First-principles data

Q: What does r²SCAN+rVV10 give for the reaction Ta(NMe2)5 → Ta(NMe2)4* + NMe2* (dissociative adsorption) on bare Ru(0001) facet (1.01 nm² cell) (remark: crowded by its periodic images)?
A: The Bader charge on the reacting Ru atom in the transition state is -0.01 e, the Bader charge on the reacting Ta atom in the transition state is 2.25 e and the Bader charge on the reacting N atom in the transition state is -1.11 e.